Simulation summary

formula  space group  case  theory  atomic volume [A^3/atom]
Ba1 Ga3 Pt1  I4mm  -  DFT (LDA)  20.8
Mg1 Si1  Cmcm  -  SevenNet-0 (machine-learned potential)  18.8
Ag1 Al2 Ru3 Ti2  I-4m2  -  AM05  14.1
Ba1 N1 Nb1 O2  P4mm  -  DFT (LDA)  13.8
SnPb3S8  P422  -  DFT-PBEsol  22.6
BaFe2C2  I4/mmm  -1.5% biaxial strain in the (001) plane  DFT-HSE06  13.3
InGa3As4  Pmm2  +1% biaxial strain in the (010) plane  PET-OMAD-S (machine-learned potential)  24.4
KB3S5  P1  -2.4% uniaxial strain along [010]  DFT-PBEsol  20.1
Cu4 Pd1 Sb1  F-43m  pressure: 4 GPa  DFT-HSE06  13.7
Al1 Li1 Se2  I4/mcm  -  DFT (LDA)  19.8
As1 Sn1 Te2 Zr2  P-4m2  -  rVV10  24.4
GeSi3  R-3  +0.5% biaxial strain in the (0001) plane  DFT-PBEsol  18.7
ZrTiGe2O8  Immm  at 5 GPa  optB88-vdW  10.6
Mg5 N2 Sb2 Sr1  I4/mmm  -  N12  17.8
YSc5AlN7  R3m  -1% uniaxial strain along [1-100]  MACE-MPA-0 (machine-learned potential)  11.5
SrS2  I4/mcm  -  DFT-r2SCAN  24.1